Computed values

Calculations on the (11-20) facet of cesium oxide (Cs2O) (#166) (10.7 Å film) with DFT (r2SCAN) (remark: doubtful: it includes the strain energy of another functional's geometry) yield a surface energy of 0.21 J/m2.

In the lab, SiO2 (amorphous) shows a mean surface energy of 0.259 J/m² (296 K, surface in air, HF solution calorimetry). With PBE+D3, we obtain for the (001) surface of alpha-cristobalite SiO2 (P41212) (8.8 Å film) (remark: doubtful: it includes the strain energy of another functional's geometry) a surface energy of 1.96 J/m2.